wurtzite-phase ZnO(10-10) carrying 3.0 terminal OH/nm², 3.0 bridging OH/nm² and 3.0 H2O/nm², reaction O-H* + AlMe3 → O-AlMe2* + CH4 (first ligand exchange), 1.34 nm² surface cell by transition-state theory on RPBE//r²SCAN+rVV10 (remark: r2SCAN+rVV10 missed its lab check on barriers) → log10 of the rate constant of crossing the barrier in s⁻¹ (from the adsorbed state, 100 °C) 9.3, log10 of the rate constant of crossing the barrier in s⁻¹ (from the adsorbed state, 200 °C) 10.1, log10 of the rate constant of crossing the barrier in s⁻¹ (from the adsorbed state, 300 °C) 10.7, log10 of the rate constant of crossing the barrier in s⁻¹ (from the adsorbed state, 400 °C) 11.1